Simulation summary

When a 2D sheet of PbFCl-type SrFI (2-layer-thick film) is calculated with LDA (remark: doubtful), the hole mass (harmonic mean over directions) is 0.657 m_e.

When monoclinic FeCoNi (space group P2/m) is calculated with EAM (force field) (remark: without LO-TO splitting), the highest zone-center phonon frequency is 308 cm-1.